Simulation summary

[PBEsol ΔSCF on r2SCAN+rVV10 geometries] HfO₂(-111) (monoclinic, hydroxylated, 2.3 terminal OH nm⁻² + 2.3 bridging OH nm⁻²), surface Hf atom (bonded to 6 O, and to O of the adsorbate; 1.8 Å below the adsorbate-free surface's top heavy atom) beside the adsorbed product of the step O-H* + O-Hf(OMe)3* → (O)2Hf(OMe)2* + MeOH (earlier: Hf(OMe)4 monomer binds at O-H and loses OMe as MeOH), coverage 0.76 per nm² (remark: its lab check passed, but had no case like this; the product may have lower forms; less sure for a transition metal in a compound): core-level Hf 4f7/2 binding-energy shift (relative to the substrate's own line) = 0.05 eV